First-principles data

formula  system  method  remark  bond length Cl-Zr [Å]  height above the adsorbate-free surface's top heavy atom [Å]
unpassivated germanium (100) in the p(2×2) tilted-dimer structure  Cl atom (bonded to Zr; one of 3 alike) of intact adsorbed ZrCl4, coverage 0.78 per nm²  r2SCAN+rVV10  -  2.41  1.0
α-cristobalite SiO₂(101) slab with single (Q3) silanols at a coverage of 4.9 nm⁻²  Cl atom (in Cl2Zr; bonded to Zr; one of 2 alike) of the adsorbed product of the step O-H* + O-ZrCl3* → (O)2ZrCl2* + HCl (earlier: ZrCl4 binds at O-H and loses Cl as HCl), coverage 0.61 per nm²  r2SCAN+rVV10  the product may have lower forms  2.34  2.6